First-principles data

Formula	Case	Functional	Remark	log10 of the reactive sticking coefficient at 300 °C, neglecting site blocking by the layer
reaction Ru(chd)(CO)3* → Ru(cyclo[CH2CHCHCHCHCH])(CO)3* + H* on Ru(10-15) precovered with 5.9 O per nm²	1.69 nm² cell, chd: 1,3-cyclohexadiene	harmonic transition-state theory on rev-vdW-DF2	this method missed its lab check on clean surfaces' barriers; the layer rearranges into a higher form than its reference, and a lower one may exist; the search may have missed a lower arrangement of the layer; may be too fast, as any rise to the separated fragments isn't counted	0.0
*(CH3)2NNH2 → *CH3N(CH2)NH2 + *H on PF3*-precovered Mo(110), 3.6 PF3* nm⁻²	supercell area of 1.12 nm²	harmonic transition-state theory on RPBE//rev-vdW-DF2	any barrier to entering the layer is left out; may be too fast, as any rise to the separated fragments isn't counted	-5.5